According to r2SCAN+rVV10, MeCHO adsorbed on amorphous SiO2 with 4.1 OH per nm² (adsorbed as the whole molecule, 0.69 per square nanometre) (remark: one small patch, and a learned potential made the glass; the surface is metastable, as it has a lower form; at best metastable, as a reacted form is lower in r2SCAN+rVV10) has a shortest donor-H-to-acceptor distance in O-H···O hydrogen bonds from the surface of 1.72 Å, a largest change in C-C bond length on adsorption of -0.019 Å, a largest change in C-O bond length on adsorption of 0.019 Å and a largest change in C-H bond length on adsorption of -0.009 Å. According to r2SCAN+rVV10, MoO2Cl2 on NH-terminated TiN(111), with 1 ML NH in the next-layer N sites (adsorbed as the whole molecule, 1.08 per square nanometre) (remark: an idealized termination) has a shortest hydrogen bond donated by surface N-H groups, H···O distance of 2.11 Å, a largest change in Mo-Cl bond length on adsorption of 0.067 Å and a largest change in Mo-O bond length on adsorption of 0.040 Å.